DFT results

formula	method	remark	result
Ba0.5Pb0.5Hf0.25Sn0.75O3–KTaO3 heterointerface (substrate: KTaO3(001))	a dielectric-dependent hybrid + SOC	this method failed a lab check: barrier for electrons	electron barrier from the first layer into the second layer -0.958 eV
In0.8125Ga0.1875As/In0.9375Al0.0625As on InAs0.9375Sb0.0625(001)	HSE06 + SOC	-	electron barrier from the first layer into the second layer 0.059 eV; hole barrier from the first layer into the second layer 0.080 eV; theoretical band gap of the first layer 0.212 eV; theoretical band gap of the second layer 0.350 eV
MgS1−xTex (x = 0.5625)–GaSb heterointerface (substrate: GaSb(110))	HSE06 + SOC	this method failed a lab check: barrier for electrons	electron barrier from the first layer into the second layer -0.454 eV
InxGa1−xSb (x = 0.5)–InxAl1−xSb (x = 0.0625) heterointerface (substrate: GaSb(001))	HSE06 + SOC	-	electron barrier from the first layer into the second layer 0.542 eV; hole barrier from the first layer into the second layer 0.533 eV; theoretical band gap of the first layer 0.328 eV; theoretical band gap of the second layer 1.402 eV
ZnS1−xSex (x = 0.875)–MgS heterointerface (substrate: GaAs(001))	HSE06 + SOC	-	electron barrier from the first layer into the second layer 0.571 eV; hole barrier from the first layer into the second layer 1.602 eV; theoretical band gap of the first layer 2.362 eV; theoretical band gap of the second layer 4.534 eV
PbTiO3–KTaxNb1−xO3 (x = 0.5) heterointerface (substrate: SrTiO3(001))	a dielectric-dependent hybrid + SOC	this method failed a lab check: barrier for electrons	electron barrier from the first layer into the second layer -0.244 eV
SrZr0.25Sn0.75O3/LaScO3 on LaScO3(001)	a dielectric-dependent hybrid + SOC	this method failed a lab check: barrier for electrons	electron barrier from the first layer into the second layer 1.396 eV
GaSb–GaAs1−xSbx (x = 0.625) heterointerface (substrate: GaSb(001))	HSE06 + SOC	-	electron barrier from the first layer into the second layer -0.377 eV; hole barrier from the first layer into the second layer 0.041 eV; theoretical band gap of the first layer 0.589 eV; theoretical band gap of the second layer 0.254 eV
Hg0.5625Zn0.4375S0.9375Te0.0625–ZnSe heterointerface (substrate: GaAs(001))	HSE06 + SOC	-	electron barrier from the first layer into the second layer 1.184 eV; hole barrier from the first layer into the second layer -0.077 eV; theoretical band gap of the first layer 1.211 eV; theoretical band gap of the second layer 2.318 eV
NaTaxNb1−xO3 (x = 0.5)–KNbO3 heterointerface (substrate: NaTa0.5Nb0.5O3(001))	a dielectric-dependent hybrid + SOC	this method failed a lab check: barrier for electrons	electron barrier from the first layer into the second layer -0.792 eV
CaxPb1−xSnO3 (x = 0.5)–AgNbO3 heterointerface (substrate: SrTiO3(001))	a dielectric-dependent hybrid + SOC	this method failed a lab check: barrier for electrons	electron barrier from the first layer into the second layer -1.401 eV
SrZrO3–BaxPb1−xTiO3 (x = 0.5) heterointerface (substrate: PrScO3(001))	a dielectric-dependent hybrid + SOC	this method failed a lab check: barrier for electrons	electron barrier from the first layer into the second layer -2.003 eV
LaAlxSc1−xO3 (x = 0.5)–La0.5Y0.5Al0.5Sc0.5O3 heterointerface (substrate: La0.5Y0.5Al0.5Sc0.5O3(001))	a dielectric-dependent hybrid + SOC	this method failed a lab check: barrier for electrons	electron barrier from the first layer into the second layer 0.148 eV
AlAs1−xSbx (x = 0.25)–GaAs1−xSbx (x = 0.4375) heterointerface (substrate: GaAs0.5625Sb0.4375(001))	HSE06 + SOC	-	electron barrier from the first layer into the second layer -0.211 eV; hole barrier from the first layer into the second layer -0.575 eV; theoretical band gap of the first layer 1.544 eV; theoretical band gap of the second layer 0.758 eV
InxAl1−xAs (x = 0.125)–InxGa1−xAs (x = 0.0625) heterointerface (substrate: In0.125Al0.875As(110))	HSE06 + SOC	-	electron barrier from the first layer into the second layer -0.401 eV; hole barrier from the first layer into the second layer -0.494 eV; theoretical band gap of the first layer 1.951 eV; theoretical band gap of the second layer 1.055 eV
BaTiO3/BaSn0.25Ti0.75O3 on BaTiO3(001)	a dielectric-dependent hybrid + SOC	this method failed a lab check: barrier for electrons	electron barrier from the first layer into the second layer -0.114 eV
Zn0.625Cd0.375Se/MgS0.3125Se0.6875 on InP(001)	HSE06 + SOC	-	electron barrier from the first layer into the second layer 0.869 eV; hole barrier from the first layer into the second layer 0.989 eV; theoretical band gap of the first layer 1.795 eV; theoretical band gap of the second layer 3.653 eV
Hg0.1875Mg0.8125S0.1875Se0.8125–CdS1−xSex (x = 0.5625) heterointerface (substrate: CdS0.4375Se0.5625(001))	HSE06 + SOC	-	electron barrier from the first layer into the second layer -0.568 eV; hole barrier from the first layer into the second layer -0.248 eV; theoretical band gap of the first layer 2.457 eV; theoretical band gap of the second layer 1.641 eV
SrxPb1−xZrO3 (x = 0.5)–LaScO3 heterointerface (substrate: Sr0.5Pb0.5ZrO3(001))	a dielectric-dependent hybrid + SOC	this method failed a lab check: barrier for electrons	electron barrier from the first layer into the second layer 1.052 eV
KNbO3/Sr0.5Pb0.5HfO3 on KNbO3(001)	a dielectric-dependent hybrid + SOC	this method failed a lab check: barrier for electrons	electron barrier from the first layer into the second layer 1.723 eV
PbHfO3/LaScO3 on BaHf0.75Ti0.25O3(001)	a dielectric-dependent hybrid + SOC	this method failed a lab check: barrier for electrons	electron barrier from the first layer into the second layer 1.981 eV
In0.75Al0.25As/InAs0.5P0.5 on In0.75Ga0.25As(001)	HSE06 + SOC	-	electron barrier from the first layer into the second layer -0.102 eV; hole barrier from the first layer into the second layer 0.065 eV; theoretical band gap of the first layer 0.853 eV; theoretical band gap of the second layer 0.816 eV
Cd0.3125Mg0.6875S0.1875Se0.8125–Hg0.4375Zn0.5625Se0.8125Te0.1875 heterointerface (substrate: InP(001))	HSE06 + SOC	-	electron barrier from the first layer into the second layer -0.934 eV; hole barrier from the first layer into the second layer -1.010 eV; theoretical band gap of the first layer 2.789 eV; theoretical band gap of the second layer 0.844 eV
ZnxCd1−xS (x = 0.875)–HgxZn1−xS (x = 0.125) heterointerface (substrate: Hg0.125Zn0.875S(001))	HSE06 + SOC	-	electron barrier from the first layer into the second layer -0.246 eV; hole barrier from the first layer into the second layer -0.113 eV; theoretical band gap of the first layer 3.128 eV; theoretical band gap of the second layer 2.769 eV
LaAl0.75Sc0.25O3/SrTi0.25Ge0.75O3 on SrTi0.25Ge0.75O3(001)	a dielectric-dependent hybrid + SOC	this method failed a lab check: barrier for electrons	electron barrier from the first layer into the second layer -1.261 eV
In0.625Al0.25Ga0.125As–InxGa1−xAs (x = 0.625) heterointerface (substrate: InAs0.0625P0.9375(110))	HSE06 + SOC	-	electron barrier from the first layer into the second layer -0.267 eV; hole barrier from the first layer into the second layer -0.125 eV; theoretical band gap of the first layer 0.936 eV; theoretical band gap of the second layer 0.543 eV
AlAs–AlAs1−xPx (x = 0.6875) heterointerface (substrate: GaAs(001))	HSE06 + SOC	-	electron barrier from the first layer into the second layer -0.313 eV; hole barrier from the first layer into the second layer 0.223 eV; theoretical band gap of the first layer 1.971 eV; theoretical band gap of the second layer 1.880 eV
Al0.3125Ga0.6875As0.9375P0.0625/Ge on Ge(110)	HSE06 + SOC	this method failed a lab check: barrier for electrons	electron barrier from the first layer into the second layer -0.244 eV
Si1−xGex (x = 0.78125)–Si1−xGex (x = 0.59375) heterointerface (substrate: Si0.5Ge0.5(001))	HSE06 + SOC	-	electron barrier from the first layer into the second layer -0.073 eV; hole barrier from the first layer into the second layer 0.196 eV; theoretical band gap of the first layer 0.832 eV; theoretical band gap of the second layer 0.955 eV
In0.6875Ga0.3125As0.875P0.125/In0.8125Al0.1875As0.25P0.75 on InP(001)	HSE06 + SOC	-	electron barrier from the first layer into the second layer 0.484 eV; hole barrier from the first layer into the second layer 0.387 eV; theoretical band gap of the first layer 0.594 eV; theoretical band gap of the second layer 1.464 eV
AlSb–In0.25Ga0.75As0.375Sb0.625 heterointerface (substrate: Al0.3125Ga0.6875Sb(001))	HSE06 + SOC	-	electron barrier from the first layer into the second layer -0.900 eV; hole barrier from the first layer into the second layer -0.355 eV; theoretical band gap of the first layer 1.483 eV; theoretical band gap of the second layer 0.227 eV
Zn0.875Cd0.125S0.6875Te0.3125–GaAs heterointerface (substrate: GaAs(110))	HSE06 + SOC	this method failed a lab check: barrier for electrons	electron barrier from the first layer into the second layer 0.000 eV